Q: What does r2SCAN+rVV10 give for K2MnGeSe4 (#121)?
A: The formation enthalpy is -1.0 eV/atom.

Task: estimate the r2SCAN+rVV10 result for Co2NbS3 (#11).
Answer: formation enthalpy -0.7 eV/atom

Q: What does r2SCAN give for Fe2Pd7Pt2 (#2)?
A: The formation enthalpy is -0.2 eV/atom.

Q: What does r2SCAN+rVV10 give for La2GeSb4 (P-4m2)?
A: The formation enthalpy is -0.8 eV/atom.

Task: estimate the r2SCAN result for Ca3Au2Ga7 (R-3m).
Answer: formation enthalpy -0.5 eV/atom

Q: What does r2SCAN give for KBa2IrO4 (#139)?
A: The formation enthalpy is -2.0 eV/atom.

Task: estimate the r2SCAN result for RbMgPdF6 (#74).
Answer: formation enthalpy -2.6 eV/atom

Task: estimate the r2SCAN result for Ca3Ni4Al4 (#217).
Answer: formation enthalpy -0.4 eV/atom

Task: estimate the r2SCAN+U result for TlCuHg2F8 (P-1).
Answer: formation enthalpy -1.7 eV/atom

Q: What does r2SCAN+U give for La3Fe4CmO12 (#6)?
A: The formation enthalpy is -2.8 eV/atom.

Q: What does r2SCAN give for Ce2TiWN6 (#14)?
A: The formation enthalpy is -1.4 eV/atom.

Task: estimate the r2SCAN result for Ta5GaSi2 (I4/mcm).
Answer: formation enthalpy -0.6 eV/atom

Task: estimate the r2SCAN result for NpCuAsH (#129).
Answer: formation enthalpy -0.7 eV/atom

Task: estimate the r2SCAN result for TiTc (#221).
Answer: formation enthalpy -0.5 eV/atom

Task: estimate the r2SCAN result for Mn2Rh6B (#225).
Answer: formation enthalpy -0.3 eV/atom

Task: estimate the r2SCAN result for Ca2Ni3Cu4 (#69).
Answer: formation enthalpy -0.1 eV/atom

Task: estimate the r2SCAN+rVV10 result for C13H23ClO (P21).
Answer: formation enthalpy -0.2 eV/atom

Task: estimate the r2SCAN result for Sr2Au6ZnGe (C2/m).
Answer: formation enthalpy -0.5 eV/atom

Task: estimate the r2SCAN result for HfNbSn (#107).
Answer: formation enthalpy -0.3 eV/atom

Q: What does r2SCAN+rVV10 give for CeYH2I4 (P-6m2)?
A: The formation enthalpy is -1.4 eV/atom.

Task: estimate the r2SCAN+rVV10 result for KCuUSe4 (#11).
Answer: formation enthalpy -1.1 eV/atom

Task: estimate the r2SCAN result for Ni3InSnSe2 (R-3m).
Answer: formation enthalpy -0.3 eV/atom

Q: What does r2SCAN give for La3Pd2Ge4 (C2/m)?
A: The formation enthalpy is -1.0 eV/atom.

Q: What does r2SCAN+U+rVV10 give for Fr2MnI4 (#11)?
A: The formation enthalpy is -1.4 eV/atom.